Calculated properties

formula, symmetry, method, Hg-5d N(EF) per eV per Hg atom, Br-4p N(EF) per eV per Br atom
BrCs₂Hg, #63, r2SCAN+rVV10, 0.004, 0.016